DFT results

compound; symmetry; case; functional; remark; result; experiment
Ca2TiReO6 (calcium titanium rhenium oxide); P-1, triclinic; -; r2SCAN; -; "largest atomic moment 0.97 μB; magnetisation 0.00 T"; -
W3S7 (tungsten sulfide); P6_3cm, hexagonal; -; r2SCAN+rVV10; -; volume 20.6 Å³/atom; -
Ni3ZnAs2 (nickel zinc arsenide); P6/mmm, hexagonal; (10-10)-oriented surface, without spin polarization; r2SCAN; -; surface energy 0.77 J/m2; -
Ca2Hf7O16 (calcium hafnium oxide); R-3, rhombohedral; -; HSE06; -; calculated band gap 5.98 eV; -
rock-salt silver bromide; -; -; AFQMC on cohesion (with the RPA's size correction); -; "cohesive energy by AFQMC 2.64 eV per atom; share of the cohesive energy that comes from correlation 43 %"; cohesive energy = 2.55 eV per atom
Ba2MnF7 (barium manganese fluoride); Cc, monoclinic; -; r2SCAN+U; -; net moment 0.00 μB/atom; -
Pt2In2Te5; C2/m; -; r2SCAN+rVV10; -; net moment 0.00 μB/atom; -
AlMo2N5; P-3; no spin; r2SCAN; -; calculated band gap 0.00 eV; -
Al1 C1 O4; P-1, triclinic; -; r2SCAN+rVV10; -; net moment 0.03 μB/atom; -
Co2Ga3; P4/mmm; -; r2SCAN; -; "largest atomic moment 1.63 μB; magnetisation 0.00 T; size of the spin polarisation at Fermi level 0.00 %; lead of parallel spins over the best other order -9 meV per magnetic atom"; -
Mg3 O12 Sc2 Si3; Ia-3d, cubic; -; DD-r2SCANH; -; excess of the least direct gap over the band gap by DD-r2SCANH 0.00 eV; -
Mo1 O4 Sb1; I4_1md, tetragonal; -; HSE06; the magnetic order is undecided; net moment 0.00 μB/atom; -
AgFe4F14; Pnnm; -; r2SCAN+U; -; net moment 0.00 μB/atom; -
NbO2; P21/c; no spin; r2SCAN; -; calculated band gap 0.69 eV; NbO2 (I41/a): band gap = 0.88 eV
Mg5Si (magnesium silicide); R-3m, rhombohedral; -; r2SCAN; -; volume 21.1 Å³/atom; -
Al5BiP4 (aluminum bismuth phosphide); P2_1, monoclinic; -; r2SCAN; -; energy of formation -0.55 eV/atom; -